First-principles data

Crystal	Space group	Case	Functional	CBM effective mass [m_0]
ScSiGeTaO8	I-4m2	+0.8% biaxial strain in the (001) plane	r2SCAN+rVV10	2.15
PbTiSe3	Amm2, no. 38	-	r²SCAN	0.90